With PBE, we obtain for ordered Ge0.1875Si0.8125 (Cm) (uniaxial strain ε = -1% along [100]) a longest Si bond length in the first coordination shell of 2.424 Å and a strain averaged over the two transverse directions of 0.169 %.